When Cr4FeAl6 [Immm] is calculated with r²SCAN (remark: not the ground state; doubtful: it includes the strain energy of another functional's geometry), the E_mix (ref. Fe₅Al₆ and Cr₅Al₆, both Immm) is -5.467 meV atom⁻¹.